Computed values

m-ZrO2, S substituting for O, charge +1, spin 1/2, on the O site with 3 Zr at a mean 2.09 Å, about C1 symmetry, nucleus: O with 4 Zr at 2.18 to 2.28 Å, 2.86 Å from the atom with the most spin by DD-PBE0 on HSE06 geometries (remark: this charge is never the stable one) => isotropic hyperfine interaction with the oxygen-17 nucleus -16.4 MHz, anisotropic ¹⁷O hyperfine coupling constant b (A∥ = a + 2b) -7.27 MHz, ¹⁷O quadrupolar coupling constant C_Q -0.66 MHz, spin density integrated over the atom's Voronoi cell 0.048 electrons
rutile TiO2, Ru substituting for Ti, charge +2, spin 1, about C2 symmetry, nucleus: O with 1 Ru at 1.80 Å and 2 Ti at 2.13 Å, 1.8 Å from the atom with the most spin by DFT-HSE06 => isotropic hyperfine interaction with the oxygen-17 nucleus -4.88 MHz, anisotropic ¹⁷O hyperfine coupling constant b (A∥ = a + 2b) -11.0 MHz, ¹⁷O quadrupolar coupling constant C_Q -3.82 MHz, electric field gradient asymmetry parameter 0.82, spin density integrated over the atom's Voronoi cell 0.136 electrons, s-projected spin magnetization within the atom's PAW sphere 0.002 electrons
monoclinic HfO2 (space group P21/c), Nb on Hf's site next to interstitial F, charge -2, spin 1, about C1 symmetry, nucleus: O with 2 Hf at 2.00 to 2.01 Å and 1 Nb at 2.09 Å, 2.09 Å from the atom with the most spin by DD-PBE0 on HSE06 geometries => isotropic hyperfine interaction with the oxygen-17 nucleus 3.23 MHz, anisotropic ¹⁷O hyperfine coupling constant b (A∥ = a + 2b) 1.37 MHz, spin density integrated over the atom's Voronoi cell 0.066 electrons
α-Al2O3 (space group R-3c), complex of Si substituting for Al and an O self-interstitial, charge 0, spin 1/2, about C1 symmetry, nucleus: O with 3 Al at 1.83 to 1.94 Å and 1 O at 1.89 Å, 1.89 Å from the atom with the most spin by r2SCAN on HSE06 geometries (remark: this charge is never the stable one; in a test radical the isotropic part was over 25% off the all-electron value) => isotropic hyperfine interaction with the oxygen-17 nucleus -86.7 MHz, anisotropic ¹⁷O hyperfine coupling constant b (A∥ = a + 2b) -79.9 MHz